Computed values

gas-phase dissociative electron attachment e⁻ + Al(CH2Ph)Cl2 → AlCl2⁻ + CH2Ph
functional: ωB97M-V//ωB97X-D3(BJ)
remark: not checked against measurements
thermochemical threshold energy at 0 K: 0.67 eV

gaseous BH(OH)2, name: dihydroxyborane
functional: binary-encounter-Bethe (BEB) theory on Hartree-Fock orbitals with an ωB97M-V threshold
remark: not checked against measurements
peak total electron-impact ionization cross section: 5.54 Å²
electron energy at the peak of the ionization cross section: 91 eV

H-passivated Si$_{0.5}$Ge$_{0.5}$(100)-2×1 surface with one H atom per dimer atom, band of the Ge-H stretch of GeH bonded to Ge and two Si (2 modes per cell), 1.2 nm² cell
functional: PBEsol
remark: not checked against measurements; one random arrangement of the alloy
infrared intensity (per cell, field normal to the surface): 24 km/mol

gas-phase ligand exchange Ir(acac)(CO)2 + Al(CH3)3 → Ir(CH3)(CO)2 + Al(acac)(CH3)2, acac: acetylacetonate
functional: ωB97X-D3(BJ)
Ir-C distance (new bond in the first product): 2.06 Å
Ir-C Mayer bond order (new bond in the first product): 0.90
Hirshfeld charge on the Ir in the first product: 0.12 e
Al-O distance (new bond in the second product): 1.85 Å
Al-O Mayer bond order (new bond in the second product): 1.34
Hirshfeld charge on the Al in the second product: 0.50 e

Zr-alloyed RP Sr$_4$Ti$_3$O$_{10}$ (1 Ti → Zr per 2 f.u.), stress-free, space group C2/m
functional: r2SCAN+rVV10
remark: not checked against measurements
calculated band gap: 2.33 eV

amorphous indium zinc oxide with an atomic In:Zn ratio of 1:5, Zn atom (bonded to 4 O; 2.52 Å from the defect) at interstitial H (charge +1; as a hydroxyl; nearest metals Zn at 2.4 Å, Zn at 2.4 Å, Zn at 2.4 Å, Zn at 2.5 Å and Zn at 2.5 Å)
functional: r2SCAN
remark: such values missed their lab check; a learned potential made the glass
quadrupole coupling C_Q of ⁶⁷Zn: -21.9 MHz
field-gradient asymmetry η: 0.33

rutile SnO$_2$(110) pre-fluorinated to 4.7 terminal and 4.7 bridging F per nm², with 6.2 HF per nm² subsequently adsorbed, removal of one surface atom as H2O(g), 1.29 nm² cell
functional: HSE06//r2SCAN+rVV10
remark: not checked against measurements; a rebuilt layer, which a real surface needn't reach; an upper bound; sensitive to the slab's thickness
removal energy (at the easiest site found, with any ligands taken from the surface): 1.44 eV

a free-standing (101) film of 8 cation layers cut from polar orthorhombic (Pca21) ZrO2, polar axis c, in-plane lattice relaxed, with areas as cut, with 1 × (OH⁻ added on the positive face and H⁺ added on the negative face) per 37 Å² cell
functional: HSE06 on r2SCAN+rVV10 geometries
remark: not checked against measurements; rough, as the bare film leaves this phase
energy change from the bare film (per pair of charges put on the faces, taking up H2O, negative if favorable): -2.820 eV

atomic fluorine on the bare Co(0001) surface, coverage 1.19 per nm²
functional: r2SCAN+rVV10
deformation energy of the surface: 0.11 eV
interaction energy of the deformed adsorbate and surface: -4.66 eV
nonlocal dispersion term of the adsorption energy: -0.09 eV
zero-point energy change on adsorption: 0.05 eV
highest harmonic wavenumber of the adsorbate: 421 cm-1

β-phase Si$_3$N$_4$(0001) with surface group densities of 6.0 nm⁻² (NH$_2$) and 6.0 nm⁻² (NH), reaction Ru(chd)(CO)3 → Ru(chd)(CO)2* + CO (neutral ligand's displacement; chd = 1,3-cyclohexadiene), 1.50 nm² cell
functional: r2SCAN+rVV10
length of the new Ru-N bond in the product: 2.26 Å

Al substituting for Ti at the 180° domain wall on (100) in tetragonal BaTiO$_3$, with a and b clamped to SrTiO3, charge -1, defect at (0.5, 0.5, 0.5) of the non-polar parent's cell, one defect per 65 Å² of wall, wall moving held flat
functional: r2SCAN+rVV10
remark: not checked against measurements; uncorrected for its images' field, which can attract the wall
barrier for the wall to step through the defect (easier direction): 0.184 eV
barrier for the wall to step through the defect (harder direction): 0.184 eV
highest overall climb for the wall to pass the defect (easier direction): 0.304 eV
highest overall climb for the wall to pass the defect (harder direction): 0.304 eV

H-covered Si(001)-(2×1) whose reaction site has one P atom directly underneath, reaction Si3H8(g) + H* → SiH3* + Si2H6(g) (exchange with a surface group; the molecule's Si atom gives one of its own H atoms to the leaving group, and takes the surface's) at a surface Si atom, 2.36 nm² cell
functional: RPBE//r2SCAN+rVV10
remark: not checked against measurements; other bonds change too
reaction energy (from the separated reactants to the separated products): 0.00 eV
reaction energy (from the separated reactants to the adsorbed products, before desorption): 0.25 eV
desorption energy of the gaseous product: -0.25 eV

H atom transfer from adsorbed SiH$_2$Cl to the Si-terminated NbSi$_2$(10$\bar{1}$2) surface, leaving SiHCl*
functional: harmonic transition-state theory on rev-vdW-DF2
remark: this method missed its lab check on barriers
log10 of the forward rate constant in s⁻¹ (200 °C): 12.3
log10 of the forward rate constant in s⁻¹ (300 °C): 12.5
log10 of the forward rate constant in s⁻¹ (400 °C): 12.7
log10 of the backward rate constant in s⁻¹ (300 °C, per site at unit coverages): 8.7

boron monoarsenide (No. 216), glide on (111) with slip vector 1/2[1$\bar{1}$0], in the shuffle set, under 3% compressive strain along the plane's normal, counting the work against that constant stress
functional: PBEsol on r2SCAN geometries
remark: not checked against measurements
unstable stacking fault energy (also relaxed sideways): 2863 mJ/m²

wurtzite Al0.67Sc0.33N with Ga on 25% of the cation sites, stress-free, one quasi-random Al20Sc16Ga12N48 cell, lowest unconstrained path found for polarization reversal in 48 formula units
functional: PBEsol
remark: not checked against measurements
switching barrier: 66.0 meV per formula unit

bilayer MoSe$_2$ (0° twist, sliding from AbA BcB to AbA CaC), under a vertical pressure of 0.5 GPa, sites lettered from the bottom, anions in capitals
functional: LDA
remark: the same calculation in r2SCAN+rVV10 missed its lab check
width of a shear domain wall (Frenkel-Kontorova model): 3.16 nm